Calculated properties

Task: estimate the r2SCAN+rVV10 result for Bi1 Sb1 Se1 Te2 (P2/m, monoclinic) (remark: doubtful: it includes the strain energy of another functional's geometry).
Answer: formation energy referenced to the R-3m phases of Sb$_{2}$SeTe$_{2}$ and Bi$_{2}$SeTe$_{2}$ 2.301 meV/atom